DFT results

According to r2SCAN+rVV10, Be2S5ScSm (Cm, #8) has a heat of formation of -1.81 eV/atom.

At the r2SCAN+U level, Mn2TiO5 (Cc) shows a heat of formation of -2.46 eV/atom.

At the r²SCAN level, MgHf2Ta4N8H2 (P-3m1) shows a heat of formation of -1.30 eV/atom.

At the r²SCAN level, BClK4N2 (P21/c, #14) shows a heat of formation of -0.94 eV/atom.